First-principles data

| crystal | symmetry | theory | result |
|---|---|---|---|
| Gd$_{3}$TlC | Pm$\bar{3}$m, No. 221 | r²SCAN | density 9.29 g/cm³; energy above competing phases -91 meV/atom; cohesive energy 4.86 eV/atom; states at Fermi level 0.06 per eV per atom |
| Ca$_{2}$SnGe$_{2}$ | P4/mbm, No. 127 | r²SCAN+rVV10 | density 4.73 g/cm³; energy above competing phases 7 meV/atom; cohesive energy 3.85 eV/atom; states at Fermi level 0.38 per eV per atom |
| Co$_{3}$Ga$_{2}$Ge$_{2}$ | Immm, No. 71 | r²SCAN | density 8.43 g/cm³; energy above competing phases 57 meV/atom; cohesive energy 4.04 eV/atom; states at Fermi level 0.38 per eV per atom |
| AlSiCN | Pmn2$_{1}$, No. 31 | r²SCAN | density 3.24 g/cm³; energy above competing phases 53 meV/atom; cohesive energy 6.08 eV/atom |